{"compound": "reaction Ru(Me-amd)2(CO)2(g) + 1/2 SiH(CH3)3(g) → Ru(s) + 1/2 Si(CH3)3(N(C(CH3)(NCH3))(CH3))(g) + 2 CH3NHCHCH2(g) + 2 CO(g) + 1/2 N2(g)", "system": "Me-amd: N,N'-dimethylacetamidinate", "method": "rev-vdW-DF2", "remark": "this method missed its lab check, putting depositions too far uphill", "ΔE_rxn (electronic) [eV]": 2.54, "ΔG_rxn (200 °C, each gas at 1 bar) [eV]": -0.08, "ΔG_rxn (300 °C, each gas at 1 bar) [eV]": -0.59, "ΔG_rxn (400 °C, each gas at 1 bar) [eV]": -1.10}
{"compound": "reaction Ir(cod)Cp(g) + 5/11 (CH3)3CNH2(g) → Ir(s) + 1.795 cod(g) + 5/11 HCN(g)", "system": "cod: 1,5-cyclooctadiene", "method": "RPBE//rev-vdW-DF2", "remark": "this method missed its lab check, putting depositions too far uphill", "ΔE_rxn (electronic) [eV]": 0.45, "ΔG_rxn (200 °C, each gas at 1 bar) [eV]": -0.26, "ΔG_rxn (300 °C, each gas at 1 bar) [eV]": -0.41, "ΔG_rxn (400 °C, each gas at 1 bar) [eV]": -0.55}
{"compound": "the reaction Co(iPr-amd)2(g) + 2 SiH3N(CH3)2(g) → CoSi2(s) + 2 HN(CH3)2(g) + 2 CH3CCH(g) + 4 CH3CN(g) + C2H4(g) + 7 H2(g)", "system": "iPr-amd: N,N'-diisopropylacetamidinate", "method": "RPBE//rev-vdW-DF2", "remark": "this method missed its lab check, putting depositions too far uphill", "ΔE_rxn (electronic) [eV]": 6.74, "ΔG_rxn (200 °C, each gas at 1 bar) [eV]": -3.94, "ΔG_rxn (300 °C, each gas at 1 bar) [eV]": -5.83, "ΔG_rxn (400 °C, each gas at 1 bar) [eV]": -7.72}
{"compound": "reaction 2 MoOF4(g) + 3 HCHO(g) → Mo(s) + MoO2F2(g) + 3 CO(g) + 6 HF(g)", "method": "optB88-vdW//rev-vdW-DF2", "remark": "this method missed its lab check, putting depositions too far uphill", "ΔE_rxn (electronic) [eV]": 3.62, "ΔG_rxn (200 °C, each gas at 1 bar) [eV]": 0.15, "ΔG_rxn (300 °C, each gas at 1 bar) [eV]": -0.53, "ΔG_rxn (400 °C, each gas at 1 bar) [eV]": -1.23}
{"compound": "reaction NiCp2(g) + 2 SiH3Cl(g) → NiSi(s) + 2 CpH(g) + SiCl2(g) + 2 H2(g)", "method": "rev-vdW-DF2", "remark": "this method missed its lab check, putting depositions too far uphill", "ΔE_rxn (electronic) [eV]": -0.81, "ΔG_rxn (200 °C, each gas at 1 bar) [eV]": -2.01, "ΔG_rxn (300 °C, each gas at 1 bar) [eV]": -2.26, "ΔG_rxn (400 °C, each gas at 1 bar) [eV]": -2.50}
{"compound": "reaction Ni(CH2CHCH2)Cp(g) + 13/5 Al(C2H5)3(g) → NiAl(s) + 8/5 Al(C2H5)2Cp(g) + 23/5 C2H4(g) + 33/10 H2(g)", "method": "rev-vdW-DF2", "remark": "this method missed its lab check, putting depositions too far uphill", "ΔE_rxn (electronic) [eV]": 2.06, "ΔG_rxn (200 °C, each gas at 1 bar) [eV]": -2.20, "ΔG_rxn (300 °C, each gas at 1 bar) [eV]": -2.93, "ΔG_rxn (400 °C, each gas at 1 bar) [eV]": -3.65}
{"compound": "reaction 2 PtF6(g) + SiH2I2(g) → Pt2Si(s) + 6 F2(g) + H2(g) + I2(g)", "method": "r²SCAN+rVV10//rev-vdW-DF2", "remark": "this method missed its lab check, putting depositions too far uphill", "ΔE_rxn (electronic) [eV]": 15.27, "ΔG_rxn (200 °C, each gas at 1 bar) [eV]": 11.99, "ΔG_rxn (300 °C, each gas at 1 bar) [eV]": 11.36, "ΔG_rxn (400 °C, each gas at 1 bar) [eV]": 10.73}
{"compound": "the reaction Rh(EtCp)(CO)2(g) + 41/2 O3(g) → Rh(s) + 9 CO2(g) + 41/2 O2(g) + 9/2 H2O(g)", "method": "rev-vdW-DF2", "remark": "this method missed its lab check, putting depositions too far uphill", "ΔE_rxn (electronic) [eV]": -70.02, "ΔG_rxn (200 °C, each gas at 1 bar) [eV]": -78.05, "ΔG_rxn (300 °C, each gas at 1 bar) [eV]": -79.81, "ΔG_rxn (400 °C, each gas at 1 bar) [eV]": -81.52}
{"compound": "reaction Ir(acac)(CO)2(g) + 4 Al(CH3)3(g) → IrAl3(s) + AlH2(acac)(g) + 4 C2H2(g) + 2 CO(g) + 5 H2(g) + 4 CH4(g)", "system": "acac: acetylacetonate", "method": "optB88-vdW//rev-vdW-DF2", "remark": "this method missed its lab check, putting depositions too far uphill", "ΔE_rxn (electronic) [eV]": 7.53, "ΔG_rxn (200 °C, each gas at 1 bar) [eV]": 0.44, "ΔG_rxn (300 °C, each gas at 1 bar) [eV]": -0.77, "ΔG_rxn (400 °C, each gas at 1 bar) [eV]": -1.98}
{"compound": "reaction Ni(Me-amd)2(g) + 2/3 Si3H8(g) → NiSi2(s) + HMe-amd(g) + CH3NCCH2(g) + CH2NH(g) + 8/3 H2(g)", "system": "HMe-amd: N,N'-dimethylacetamidine, Me-amd: N,N'-dimethylacetamidinate", "method": "RPBE//rev-vdW-DF2", "remark": "this method missed its lab check, putting depositions too far uphill", "ΔE_rxn (electronic) [eV]": -0.03, "ΔG_rxn (200 °C, each gas at 1 bar) [eV]": -2.72, "ΔG_rxn (300 °C, each gas at 1 bar) [eV]": -3.23, "ΔG_rxn (400 °C, each gas at 1 bar) [eV]": -3.74}
{"compound": "the reaction Ir(CH2CHCH2)3(g) + Al(C2H5)3(g) → IrAl(s) + 15/2 C2H4(g)", "method": "RPBE//rev-vdW-DF2", "remark": "this method missed its lab check, putting depositions too far uphill", "ΔE_rxn (electronic) [eV]": -0.36, "ΔG_rxn (200 °C, each gas at 1 bar) [eV]": -4.65, "ΔG_rxn (300 °C, each gas at 1 bar) [eV]": -5.46, "ΔG_rxn (400 °C, each gas at 1 bar) [eV]": -6.26}
{"compound": "reaction 2 Ru(chd)(CO)3(g) + 3 SiH4(g) → Ru2Si3(s) + 2 C6H6(g) + 6 CO(g) + 8 H2(g)", "system": "chd: 1,3-cyclohexadiene", "method": "r²SCAN+rVV10//rev-vdW-DF2", "remark": "this method missed its lab check, putting depositions too far uphill", "ΔE_rxn (electronic) [eV]": 2.11, "ΔG_rxn (200 °C, each gas at 1 bar) [eV]": -5.51, "ΔG_rxn (300 °C, each gas at 1 bar) [eV]": -6.89, "ΔG_rxn (400 °C, each gas at 1 bar) [eV]": -8.28}
{"compound": "reaction WOF4(g) + 5 SiH3Cl(g) → WSi2(s) + 2 SiF2(g) + SiO(g) + 5 H2(g) + 5 HCl(g)", "method": "rev-vdW-DF2", "remark": "this method missed its lab check, putting depositions too far uphill", "ΔE_rxn (electronic) [eV]": 3.62, "ΔG_rxn (200 °C, each gas at 1 bar) [eV]": -0.81, "ΔG_rxn (300 °C, each gas at 1 bar) [eV]": -1.66, "ΔG_rxn (400 °C, each gas at 1 bar) [eV]": -2.51}
{"compound": "reaction 12 NiSi2(s) + Ni(Me-amd)2(g) → Si3N4(s) + 13 NiSi(s) + 8 SiC(s) + 9 H2(g)", "system": "Me-amd: N,N'-dimethylacetamidinate", "method": "RPBE//rev-vdW-DF2", "remark": "this method missed its lab check, putting depositions too far uphill", "ΔE_rxn (electronic) [eV]": -8.28, "ΔG_rxn (200 °C, each gas at 1 bar) [eV]": -13.36, "ΔG_rxn (300 °C, each gas at 1 bar) [eV]": -14.02, "ΔG_rxn (400 °C, each gas at 1 bar) [eV]": -14.69}
{"compound": "reaction 13/4 [AlCl3]2(g) + TiI4(g) + 13/2 H2(g) → Al3Ti(s) + 13/4 AlCl2I(g) + 1/4 AlI3(g) + 13 HCl(g)", "method": "r²SCAN+rVV10//rev-vdW-DF2", "remark": "this method missed its lab check, putting depositions too far uphill", "ΔE_rxn (electronic) [eV]": 17.45, "ΔG_rxn (200 °C, each gas at 1 bar) [eV]": 13.01, "ΔG_rxn (300 °C, each gas at 1 bar) [eV]": 12.12, "ΔG_rxn (400 °C, each gas at 1 bar) [eV]": 11.24}
{"compound": "reaction 1/2 IrSi(s) + Ir(C2H4)2Cp(g) → 1/2 Ir3Si(s) + 23/4 C(s) + 13/4 CH4(g)", "method": "r²SCAN+rVV10//rev-vdW-DF2", "remark": "this method missed its lab check, putting depositions too far uphill", "ΔE_rxn (electronic) [eV]": -5.34, "ΔG_rxn (200 °C, each gas at 1 bar) [eV]": -6.64, "ΔG_rxn (300 °C, each gas at 1 bar) [eV]": -6.89, "ΔG_rxn (400 °C, each gas at 1 bar) [eV]": -7.12}
{"compound": "reaction 11 AlH3(N(CH3)3)(g) + RuF5(g) → RuAl6(s) + 5 AlF(g) + 11 N(CH3)3(g) + 33/2 H2(g)", "method": "optB88-vdW//rev-vdW-DF2", "remark": "this method missed its lab check, putting depositions too far uphill", "ΔE_rxn (electronic) [eV]": -4.64, "ΔG_rxn (200 °C, each gas at 1 bar) [eV]": -17.68, "ΔG_rxn (300 °C, each gas at 1 bar) [eV]": -20.21, "ΔG_rxn (400 °C, each gas at 1 bar) [eV]": -22.75}
{"compound": "reaction PtCl2(CO)2(g) + Si2H6(g) → PtSi(s) + SiCl2(g) + 2 CO(g) + 3 H2(g)", "method": "optB88-vdW//rev-vdW-DF2", "remark": "this method missed its lab check, putting depositions too far uphill", "ΔE_rxn (electronic) [eV]": -0.58, "ΔG_rxn (200 °C, each gas at 1 bar) [eV]": -3.18, "ΔG_rxn (300 °C, each gas at 1 bar) [eV]": -3.67, "ΔG_rxn (400 °C, each gas at 1 bar) [eV]": -4.15}
{"compound": "reaction 2 NiCp2(g) + 2 SiHCl3(g) + 2 H2(g) → Ni2Si(s) + SiCl4(g) + 4 CpH(g) + 2 HCl(g)", "method": "RPBE//rev-vdW-DF2", "remark": "this method missed its lab check, putting depositions too far uphill", "ΔE_rxn (electronic) [eV]": -1.93, "ΔG_rxn (200 °C, each gas at 1 bar) [eV]": -2.45, "ΔG_rxn (300 °C, each gas at 1 bar) [eV]": -2.60, "ΔG_rxn (400 °C, each gas at 1 bar) [eV]": -2.75}
{"compound": "reaction TaI5(g) + 13/2 SiH3Cl(g) → TaSi2(s) + 5/4 SiI4(g) + 13/4 SiH2Cl2(g) + 13/2 H2(g)", "method": "RPBE//rev-vdW-DF2", "remark": "this method missed its lab check, putting depositions too far uphill", "ΔE_rxn (electronic) [eV]": -1.29, "ΔG_rxn (200 °C, each gas at 1 bar) [eV]": -3.00, "ΔG_rxn (300 °C, each gas at 1 bar) [eV]": -3.32, "ΔG_rxn (400 °C, each gas at 1 bar) [eV]": -3.64}
{"compound": "reaction 52 TiAl(s) + Al(CH3CH(CH2)CH3)3(g) → 53/2 TiAl2(s) + 27/2 TiH2(s) + 12 TiC(s)", "method": "RPBE//rev-vdW-DF2", "remark": "this method missed its lab check, putting depositions too far uphill", "ΔE_rxn (electronic) [eV]": -21.59, "ΔG_rxn (200 °C, each gas at 1 bar) [eV]": -20.26, "ΔG_rxn (300 °C, each gas at 1 bar) [eV]": -19.53, "ΔG_rxn (400 °C, each gas at 1 bar) [eV]": -18.83}
{"compound": "reaction 6 RuSi(s) + Ru3(CO)12(g) → 6 SiO2(s) + 9 Ru(s) + 12 C(s)", "method": "optB88-vdW//rev-vdW-DF2", "remark": "this method missed its lab check, putting depositions too far uphill", "ΔE_rxn (electronic) [eV]": -29.48, "ΔG_rxn (200 °C, each gas at 1 bar) [eV]": -25.96, "ΔG_rxn (300 °C, each gas at 1 bar) [eV]": -25.29, "ΔG_rxn (400 °C, each gas at 1 bar) [eV]": -24.59}
{"compound": "reaction 2 Al(C2H5)3(g) + 1/2 [RhCl3]2(g) → RhAl(s) + AlCl3(g) + 3 C2H4(g) + 3 C2H6(g)", "method": "RPBE//rev-vdW-DF2", "remark": "this method missed its lab check, putting depositions too far uphill", "ΔE_rxn (electronic) [eV]": -6.78, "ΔG_rxn (200 °C, each gas at 1 bar) [eV]": -9.47, "ΔG_rxn (300 °C, each gas at 1 bar) [eV]": -10.00, "ΔG_rxn (400 °C, each gas at 1 bar) [eV]": -10.50}
{"compound": "reaction Ru(s) + SiH4(g) → RuSi(s) + 2 H2(g)", "method": "rev-vdW-DF2", "remark": "not checked against measurements", "ΔE_rxn (electronic) [eV]": -1.39, "ΔG_rxn (200 °C, each gas at 1 bar) [eV]": -1.91, "ΔG_rxn (300 °C, each gas at 1 bar) [eV]": -2.01, "ΔG_rxn (400 °C, each gas at 1 bar) [eV]": -2.11}
{"compound": "reaction Ni(CH2CHCH2)2(g) + H2(g) → Ni(s) + 2 CH3CHCH2(g)", "method": "rev-vdW-DF2", "remark": "this method missed its lab check, putting depositions too far uphill", "ΔE_rxn (electronic) [eV]": -1.65, "ΔG_rxn (200 °C, each gas at 1 bar) [eV]": -1.72, "ΔG_rxn (300 °C, each gas at 1 bar) [eV]": -1.77, "ΔG_rxn (400 °C, each gas at 1 bar) [eV]": -1.82}
{"compound": "reaction Ru(acac)2(CO)2(g) + 10 SiHCl3(g) → RuSi(s) + 5 SiCl4(g) + 4 SiCl2(g) + 5 C2H2(g) + 2 CO(g) + 2 H2(g) + 2 HCl(g) + 4 H2O(g)", "system": "acac: acetylacetonate", "method": "optB88-vdW//rev-vdW-DF2", "remark": "this method missed its lab check, putting depositions too far uphill", "ΔE_rxn (electronic) [eV]": 20.15, "ΔG_rxn (200 °C, each gas at 1 bar) [eV]": 10.12, "ΔG_rxn (300 °C, each gas at 1 bar) [eV]": 8.20, "ΔG_rxn (400 °C, each gas at 1 bar) [eV]": 6.30}
{"compound": "the reaction 1/2 [IrCl3]2(g) + 1/2 Si2H6(g) → IrSi(s) + 3 HCl(g)", "method": "rev-vdW-DF2", "remark": "this method missed its lab check, putting depositions too far uphill", "ΔE_rxn (electronic) [eV]": -3.49, "ΔG_rxn (200 °C, each gas at 1 bar) [eV]": -4.69, "ΔG_rxn (300 °C, each gas at 1 bar) [eV]": -4.93, "ΔG_rxn (400 °C, each gas at 1 bar) [eV]": -5.16}